hexagonal Au3Sc (space group P63/mmc)
functional: GGA-PBE
density of states within about 0.4 eV of the Fermi level: 0.522 states/eV per atom

rhombohedral Sn4GeSi3 (space group R3m), point defect In_Sn (site 1 of 4), +1% equibiaxial strain parallel to (0001), In doping level 6.25%
functional: GGA-PBEsol
density of states within about 0.4 eV of the Fermi level: 0.208 states/eV per atom

tetragonal InAl (space group P4/mmm)
functional: AM05
density of states within about 0.4 eV of the Fermi level: 0.436 states/eV per atom
highest zone-centre vibration of the computed cell: 198.4 cm⁻¹
Drude plasma energy (mean over directions): 12.01 eV
Drude plasma energy (in the basal plane): 11.61 eV
Drude plasma energy (along c): 12.78 eV
resistivity times mean free path, ρλ (mean over directions): 5.625 10⁻¹⁶ Ω m²

rhombohedral Rh4SbAs (space group R-3m)
functional: GGA-PBE
density of states within about 0.4 eV of the Fermi level: 0.409 states/eV per atom

monoclinic Mo3VTe8 (space group Pm), point defect P_Te (site 4 of 8), substitution level 1/16
functional: DFT-LDA
density of states within about 0.4 eV of the Fermi level: 0.435 states/eV per atom

monoclinic Al3Cu (space group C2/m), point defect Ga_Al (next to 8 Al and 4 Cu), Ga doping level: 3.33%
functional: GGA-PBE
density of states within about 0.4 eV of the Fermi level: 0.340 states/eV per atom

tetragonal yttrium tetraboride (space group P4/mbm), point defect Se_B (site 2 of 3), substitution level 1/32
functional: DFT-LDA
density of states within about 0.4 eV of the Fermi level: 0.134 states/eV per atom

orthorhombic W2Ta (space group Fmmm), point defect Nb_W, -1.2% biaxial strain in the (001) plane (cubic {110}), 6.25% Nb substitution
functional: GGA-PBE
density of states within about 0.4 eV of the Fermi level: 0.537 states/eV per atom

tetragonal PbSnMg6O2 (space group I4/mmm), point defect B_O, substitution level 1/6
functional: r2SCAN+rVV10
density of states within about 0.4 eV of the Fermi level: 0.254 states/eV per atom

orthorhombic Co4Mo5TiSi6 (space group Amm2)
functional: GGA-PBE
density of states within about 0.4 eV of the Fermi level: 0.661 states/eV per atom
energy of mixing from Ti3Co2Si3 and Mo3Co2Si3 in the Cmcm structure: -27.23 meV/atom

rhombohedral Si2CGe (space group R3m), point defect Al_Si (3-fold site), ε_biaxial = +0.5%, strain plane (0001) in the ordered-cell basis, Al doping level 3.85%
functional: GGA-PBE
density of states within about 0.4 eV of the Fermi level: 0.192 states/eV per atom

trigonal GaIn2Te2Se (space group P3m1), point defect Zn_Ga, substitution level 1/4
functional: GGA-PBEsol
density of states within about 0.4 eV of the Fermi level: 0.378 states/eV per atom

PtPdSi2 (space group Pmn21), Ga substituting for Si (site 1 of 2), 1 in 16
functional: optB88-vdW
density of states within about 0.4 eV of the Fermi level: 0.247 states/eV per atom

delta′-niobium(III) nitride, point defect v_Nb[0], 36 atoms per supercell
functional: GGA-PBE
density of states within about 0.4 eV of the Fermi level: 0.272 states/eV per atom

D019 AlMg3
functional: r²SCAN
remark: doubtful
density of states within about 0.4 eV of the Fermi level: 0.420 states/eV per atom
energy of mixing from Mg and Al in the P63/mmc structure: 5.813 meV/atom

LiB2C4 (space group Cmmm), Al substituting for B, 1 in 8
functional: GGA-PBE
density of states within about 0.4 eV of the Fermi level: 0.154 states/eV per atom

tetragonal NbZrHfN3 (space group I4mm), point defect v_Nb[0], 30 atoms per supercell
functional: GGA-PBEsol
remark: doubtful
density of states within about 0.4 eV of the Fermi level: 0.263 states/eV per atom

rhombohedral Hf2Ti3C2N3 (space group R3m), point defect v_C[0] (site 2 of 2), 40 atoms per supercell
functional: GGA-PBEsol
density of states within about 0.4 eV of the Fermi level: 0.314 states/eV per atom

hexagonal MoTiLa2N4 (space group P-6m2), point defect C_i[0], 32 atoms per supercell
functional: GGA-PBEsol
density of states within about 0.4 eV of the Fermi level: 0.286 states/eV per atom

trigonal ReMoS3Te (space group P3m1), point defect Sb_Te, substitution level 1/4
functional: revTPSS
density of states within about 0.4 eV of the Fermi level: 0.274 states/eV per atom

monoclinic Si5C2Ge3 (space group Cm)
functional: GGA-PBEsol
density of states within about 0.4 eV of the Fermi level: 0.124 states/eV per atom

trigonal Pd6Si2Ge (space group P3), point defect v_Si[0] (site 1 of 2), 27 atoms per supercell
functional: DFT-LDA
density of states within about 0.4 eV of the Fermi level: 0.346 states/eV per atom

monoclinic W2Ta2GeSi7 (space group Cm), point defect v_Si[0] (site 4 of 7), 36 atoms per supercell
functional: GGA-PBEsol
density of states within about 0.4 eV of the Fermi level: 0.278 states/eV per atom

trigonal HfTeSe (space group P3m1)
functional: PBE+D3(BJ)
density of states within about 0.4 eV of the Fermi level: 0.224 states/eV per atom

monoclinic Si5C3Ge2 (space group Cm)
functional: GGA-PBEsol
remark: doubtful: it relaxed to a cell whose proportions differ from the given one's by over 8%
density of states within about 0.4 eV of the Fermi level: 0.178 states/eV per atom

trigonal W3TaS7Se (space group P3m1), point defect v_S[0] (site 5 of 7), 36 atoms per supercell
functional: PBE+D3(BJ)
density of states within about 0.4 eV of the Fermi level: 0.213 states/eV per atom

B31 nickel monosilicide, point defect Al_Si, substitution level 1/16
functional: GGA-PBEsol
density of states within about 0.4 eV of the Fermi level: 0.257 states/eV per atom

trigonal NbSiC2 (space group P3m1)
functional: GGA-PBE
density of states within about 0.4 eV of the Fermi level: 0.270 states/eV per atom

monoclinic NbVSe5 (space group P2/m)
functional: GGA-PBE
density of states within about 0.4 eV of the Fermi level: 0.532 states/eV per atom

trigonal Al6CuNi2Pt (space group P3m1), point defect Sn_Al (next to 6 Ni), substitution level 1/18
functional: r²SCAN
density of states within about 0.4 eV of the Fermi level: 0.199 states/eV per atom

hexagonal Mo3TaS8 (space group P-6m2)
functional: r2SCAN+D3(BJ)
density of states within about 0.4 eV of the Fermi level: 0.165 states/eV per atom

rocksalt indium mononitride
functional: PBEsol+SOC
density of states within about 0.4 eV of the Fermi level: 0.046 states/eV per atom